Computed values

the gas-phase dissociative ionization e⁻ + V(OMe)2 → V(OMe)⁺ + OCH3 + 2 e⁻ was studied in ωB97M-V//ωB97X-D3(BJ) (remark: not checked against measurements), where its thermodynamic threshold energy at 0 K equals 11.13 eV.
the gas-phase ion-pair formation e⁻ + Ge(OH)(acac) → Ge(acac)⁺ + OH⁻ + e⁻ (acac: acetylacetonato) was studied in PBE0-D3(BJ)//ωB97X-D3(BJ) (remark: not checked against measurements), where its thermodynamic threshold energy at 0 K equals 8.16 eV.